## trifluoramine (P2$_{1}$3, #198)
the Bethe-Salpeter equation for an X-ray absorption spectrum (on r2SCAN's bands) results
F K-edge XANES first-peak cross section (BSE): 4.81 Mb

## oxygen difluoride (Imm2, #44)
the Bethe-Salpeter equation for an X-ray absorption spectrum (on r2SCAN's bands) results
F K-edge XANES first-peak cross section (BSE): 5.39 Mb